Computed values

With optB88-vdW//r2SCAN+rVV10, we obtain for the reaction Ru(EtCp)2 → C14H17Ru* + H* (by C-H scission, on the surface's metal atoms; Ru(EtCp)2 = bis(ethylcyclopentadienyl)ruthenium) at a full inhibitor layer of pivalic acid (bound by tBuCOOH → C5H9O2* + ½ H2; 3.9 per nm²) on clean TiN(100) surface (1.78 nm² cell) (remark: not checked against measurements; from a constrained structure, not a true saddle; its electronic state is in doubt; the reference layer relaxed to a lower form) an activation barrier (from the adsorbed state) of 3.16 eV. Calculations on NH₃-promoted Si–C hydrolysis in water of SiF₃-CH₃ (a cluster model of low-k organosilicate glass) (3 further explicit waters, etchant at 1 mol/L, an alternative to the lowest path found, associative path) with LC-ωPBE-D3(BJ)/SMD//B3LYP-D4 (remark: this method missed its lab check) yield a Gibbs energy barrier at 25 °C (largest rise from the reactants or any minimum reached first) of 141.2 kJ/mol. With HSE06 (partly with r2SCAN force constants) + T-matrix and Boltzmann transport, we obtain for Cl(N) in gallium nitride GaN (charge +2, no free-carrier scattering, 1e20 defects/cm³, averaged over directions) (remark: the same calculation in r2SCAN missed its lab check on dopants that give free carriers; the defect's scattering is probably a little low) a reduction of the lattice thermal conductivity at 300 K of 48 % and an added thermal resistivity at 300 K of 3.9 m K/kW. Calculations on the reaction ZnEt2 → ZnC2H5* + C2H5* (ZnEt2 = diethylzinc) on clean Mo(110) surface (1.12 nm² cell, gas at 10 Pa) with transition-state theory on optB88-vdW//r2SCAN+rVV10 (remark: r2SCAN+rVV10 missed its lab check on sticking probabilities; from a constrained structure, not a true saddle; with estimated vibrations) yield a log10 of the rate constant of the reaction from the adsorbed state in s⁻¹ (250 °C) of -5.3. Calculations on the removal of one surface atom as AlH(g) on initially bare Al(110), after adsorbing 8.9 H per nm² (0.90 nm² cell) with RPBE//r2SCAN+rVV10 (remark: not checked against measurements; a rebuilt layer, which a real surface needn't reach; an upper bound) yield a removal energy (at the easiest site found, with any ligands taken from the surface) of 2.42 eV. Calculations on the gas-phase reaction SiH3(NiPr2) + NH3 → SiH3(NH2) + HNiPr2 with PBE0-D3(BJ) (remark: not checked against measurements; the barrier from the reactants' complex may be much higher) yield an activation enthalpy at 298 K (one step, from separated reactants) of 103.6 kJ/mol and an activation entropy at 298 K and 1 bar (one step, from separated reactants) of -171 J/(mol K). Calculations on Co vacancy in CoSi2 [Fm-3m] with r2SCAN + defect scattering theory (remark: not checked against measurements) yield a residual resistivity in the dilute limit of 11.5 μΩ cm per at.%. Calculations on an O atom (bonded to 1 In, 1 Ga and 1 Zn; 2.32 Å from the defect) at an O vacancy (charge +2; the missing O was bonded to 2 Ga and 1 Zn; nearest metals Ga at 1.8 Å, Zn at 2.0 Å, Ga at 2.7 Å, Zn at 3.0 Å and Zn at 3.5 Å) in amorphous InGaZnO_x (In/Ga/Zn molar ratio 1/3/6) with HSE06 on r2SCAN geometries (remark: such values missed their lab check; a learned potential made the glass; includes a lasting rearrangement of the glass) yield a quadrupole coupling C_Q of ¹⁷O of 5.11 MHz. Calculations on the reaction Al(py)* + pyridine(g) → Al(py)2* (py = pyridine) at the added Al atom (originally bonded to 5 F) on α-AlF₃(011̄2) with one extra AlF₃ formula unit (1.92 nm² cell) with HSE06-D3(BJ)//r2SCAN+rVV10 (remark: not checked against measurements; a state may be metastable; crowded by its periodic images) yield a reaction energy of the ligand's uptake of -1.93 eV. With rev-vdW-DF2, we obtain for the band of the Ge-Si stretch of SiH2 bonded to Cl and Ge (mixed with the motion of the slab's own bonds; one mode per cell) at the reacting site after the step SiH2Cl2(g) → SiH2Cl* + Cl* (at two bonded surface atoms (bare Ge and bare Ge)) on otherwise H-saturated Si(110) surface (1.3 nm² cell) (remark: the product may have lower forms) a mean length of the stretching bonds of 2.408 Å. With r²SCAN, we obtain for Sᵢ migration in bixbyite In₂O₃ [No. 206] (path: the lowest for long-range travel, charge +2) (remark: not checked against measurements) a migration barrier of 1.45 eV. Calculations on an isolated neutral Te–I atom pair (lowest electronic state found, spin-unrestricted) with scalar-relativistic r2SCAN yield a net number of unpaired spins (0.8 Å apart) of 3, a net number of unpaired spins (1 Å apart) of 1, a net number of unpaired spins (1.1 Å apart) of 1, a net number of unpaired spins (1.2 Å apart) of 1, a net number of unpaired spins (1.3 Å apart) of 1 and a net number of unpaired spins (1.4 Å apart) of 1. Calculations on the reaction OH* + aniline → NHPh* + H2O on amorphous Al₂O₃ with 7.2 OH/nm² (1.11 nm² cell, gas at 10 Pa) with transition-state theory on HSE06-D3(BJ)//r2SCAN+rVV10 (remark: r2SCAN+rVV10 missed its lab check on sticking probabilities; one patch of a glass that a learned potential made; the slab has a lower form) yield a log10 of the net rate per site in s⁻¹, ignoring competing reactions (150 °C) of -4.9, a log10 of the net rate per site in s⁻¹, ignoring competing reactions (250 °C) of -2.2, a log10 of the net rate per site in s⁻¹, ignoring competing reactions (350 °C) of -1.9 and a log10 of the net rate per site in s⁻¹, ignoring competing reactions (450 °C) of -1.8. With transition-state theory on r2SCAN+rVV10, we obtain for pentakis(dimethylamido)tantalum adsorbed on a full inhibitor layer of acetylacetone (enol) (bound by Hacac → C5H7O2* + ½ H2; 2.7 per nm²) on clean W(110) surface (1.48 nm² cell) (remark: not checked against measurements; with estimated vibrations) a Arrhenius activation energy of molecular desorption (250 °C) of 0.72 eV, a log10 of the prefactor of molecular desorption in s⁻¹ (250 °C) of 19.6, a log10 of the rate constant of molecular desorption in s⁻¹ (150 °C) of 11.0 and a log10 of the rate constant of molecular desorption in s⁻¹ (250 °C) of 12.7. With r2SCAN on r2SCAN+rVV10 geometries, we obtain for an O atom (in ClMoO2; bonded to Mo) of reacted MoO2Cl2 (split into ClMoO2 (on O and Y) and Cl (on Y)) on adsorbate-free Y₂O₃(111) in the bixbyite structure (coverage 0.52 per nm²) (remark: other products may be lower) a Bader charge of O (ground state) of -0.77 e, a Bader charge of O (with the core hole, counting its charge) of -0.50 e and an adsorbate's gain of Bader electrons with the core hole (which overstates the charge transfer) of 0.44. Calculations on a C atom (in CH3; bonded to 3 H, and to Si of the surface) of reacted AlMe3 (split into C2H6Al (on Ge) and CH3 (on Si)) on H-terminated Si₀.₅Ge₀.₅(100)-(2×1) (one H per dimer atom) (coverage 0.82 per nm²) with PBEsol ΔSCF on r2SCAN+rVV10 geometries (remark: not checked against measurements; one random arrangement of the alloy; other products may be lower) yield a core-level C 1s binding-energy shift (relative to C bonded to 3 H and Al in gaseous AlMe3) of -0.73 eV.